Computed values

We ran DFT-PBE on tantalum arsenide (space group P-62m, No. 189) and found that its bulk modulus is 137 GPa.
We ran DFT-PBE on BaCaCu2Se4 (space group P4/mmm) and found that its bulk modulus is 44 GPa.